{"formula": "amorphous Ga2O3 (a-Ga2O3)", "case": "O atom (of a hydroxyl; neighbours Ga at 1.85 Å (which has 4 O), Ga at 2.10 Å (5 O); H at 0.978 Å; 0.98 Å from the defect) at interstitial H (charge -1; as a hydroxyl; nearest metals Ga at 2.4 Å, Ga at 2.6 Å, Ga at 2.7 Å, Ga at 2.8 Å and Ga at 2.9 Å)", "xc": "r2SCAN meta-GGA", "remark": "not checked against measurements; a learned potential made the glass; metals trap two of the electrons, and in HSE06 such forms are almost never as stable as charge +1; includes a lasting rearrangement of the glass; without the cell's charged background, about 0.2 eV higher per unit of positive charge; with the core hole its sign may differ", "initial-state O 1s core-level shift (CLS) from the mean O binding energy in the defect-free film [eV]": 0.00, "initial-state chemical shift of the O 1s XPS binding energy from the same atom's defect-free value [eV]": 0.44}
{"formula": "gaseous HfF2(OH)", "case": "name: difluoro(hydroxo)hafnium", "xc": "binary-encounter-Bethe (BEB) theory on Hartree-Fock orbitals with an ωB97M-V threshold", "remark": "not checked against measurements; Hartree-Fock's electronic state may differ from DFT's", "total ionisation cross section σ_ion for 50 eV electrons [Å²]": 6.30, "total ionisation cross section σ_ion for 70 eV electrons [Å²]": 7.13, "total ionisation cross section σ_ion for 100 eV electrons [Å²]": 7.40, "total ionisation cross section σ_ion for 200 eV electrons [Å²]": 6.53, "total ionisation cross section σ_ion for 500 eV electrons [Å²]": 4.19, "total ionisation cross section σ_ion for 1000 eV electrons [Å²]": 2.64}
{"formula": "an isolated pair of neutral K and Kr atoms", "case": "lowest electronic state found, spin-unrestricted", "xc": "scalar-relativistic r²SCAN", "Nα − Nβ at R = 1.2 Å": 1, "Nα − Nβ at R = 1.3 Å": 1, "Nα − Nβ at R = 1.4 Å": 1, "Nα − Nβ at R = 1.5 Å": 1, "Nα − Nβ at R = 1.6 Å": 1, "Nα − Nβ at R = 1.8 Å": 1}
{"formula": "In-Ga-Zn oxide (amorphous, 5:1:6 metal atomic ratio)", "case": "Zn atom (bonded to 4 O; 3.96 Å from the defect) at interstitial H (charge -1; as H on metal; nearest metals Ga at 1.6 Å, Ga at 2.4 Å, Zn at 2.4 Å, Zn at 2.9 Å and In at 3.2 Å)", "xc": "r2SCAN meta-GGA", "remark": "not checked against measurements; a learned potential made the glass; usually not the lowest form at this charge; without the cell's charged background, about 0.2 eV higher per unit of positive charge; with the core hole its sign may differ", "initial-state Zn 1s core-level shift (CLS) from the mean Zn binding energy in the defect-free film [eV]": -0.41, "initial-state chemical shift of the Zn 1s XPS binding energy from the same atom's defect-free value [eV]": 0.11}